First-principles data

r2SCAN+rVV10 gives LiHgPO4 [P-421m, no. 113] a vibrational free energy (50 K) of 82 meV/atom, a vibrational free energy (100 K) of 80 meV/atom, a vibrational free energy (200 K) of 69 meV/atom, a vibrational free energy (298 K) of 52 meV/atom, a vibrational free energy (600 K) of -33 meV/atom and a vibrational free energy (1000 K) of -199 meV/atom.